crystal	space group	theory	result
Y2MnSi	Amm2, orthorhombic	DFT-r2SCAN	unscreened plasma frequency 2.27 eV; root-mean-square Fermi velocity 2.46 ×10⁵ m/s; resistivity–mean free path product (ρλ) 26.4 ×10⁻¹⁶ Ω m²; plasma frequency along the direction where it is lowest 1.46 eV; maximum Drude plasma frequency 2.58 eV; best-axis ρλ 20.1 ×10⁻¹⁶ Ω m²
Cr2RhN	P-6m2, hexagonal	DFT-r2SCAN	unscreened plasma frequency 3.48 eV; root-mean-square Fermi velocity 2.79 ×10⁵ m/s; resistivity–mean free path product (ρλ) 12.9 ×10⁻¹⁶ Ω m²; plasma frequency along the direction where it is lowest 2.68 eV; maximum Drude plasma frequency 3.82 eV; best-axis ρλ 11.9 ×10⁻¹⁶ Ω m²
Sr2GdCu2RuO8	P4/mbm	r2SCAN+U	unscreened plasma frequency 0.99 eV; root-mean-square Fermi velocity 2.62 ×10⁵ m/s; resistivity–mean free path product (ρλ) 158 ×10⁻¹⁶ Ω m²; plasma frequency along the direction where it is lowest 0.02 eV; maximum Drude plasma frequency 1.21 eV; best-axis ρλ 105 ×10⁻¹⁶ Ω m²
Mo2CrPd8	C2/m, monoclinic	DFT-r2SCAN	unscreened plasma frequency 2.35 eV; root-mean-square Fermi velocity 2.04 ×10⁵ m/s; resistivity–mean free path product (ρλ) 20.0 ×10⁻¹⁶ Ω m²; plasma frequency along the direction where it is lowest 2.24 eV; maximum Drude plasma frequency 2.43 eV; best-axis ρλ 19.2 ×10⁻¹⁶ Ω m²
Ti4Nb3Bi	P4/mmm, tetragonal	DFT-r2SCAN	unscreened plasma frequency 2.56 eV; root-mean-square Fermi velocity 2.45 ×10⁵ m/s; resistivity–mean free path product (ρλ) 20.7 ×10⁻¹⁶ Ω m²; plasma frequency along the direction where it is lowest 2.44 eV; maximum Drude plasma frequency 2.62 eV; best-axis ρλ 19.8 ×10⁻¹⁶ Ω m²
HfZrPd2Cu2Al2	P-4m2, tetragonal	DFT-r2SCAN	unscreened plasma frequency 3.97 eV; root-mean-square Fermi velocity 5.16 ×10⁵ m/s; resistivity–mean free path product (ρλ) 16.8 ×10⁻¹⁶ Ω m²; plasma frequency along the direction where it is lowest 3.97 eV; maximum Drude plasma frequency 3.98 eV; best-axis ρλ 16.7 ×10⁻¹⁶ Ω m²
Ti7MoN8	Fm-3m, cubic	DFT-r2SCAN	unscreened plasma frequency 5.00 eV; root-mean-square Fermi velocity 4.62 ×10⁵ m/s; resistivity–mean free path product (ρλ) 9.54 ×10⁻¹⁶ Ω m²
BaCo2Ga6Al3	P6/mmm, hexagonal	DFT-r2SCAN	unscreened plasma frequency 3.25 eV; root-mean-square Fermi velocity 7.49 ×10⁵ m/s; resistivity–mean free path product (ρλ) 35.6 ×10⁻¹⁶ Ω m²; plasma frequency along the direction where it is lowest 2.83 eV; maximum Drude plasma frequency 3.95 eV; best-axis ρλ 24.2 ×10⁻¹⁶ Ω m²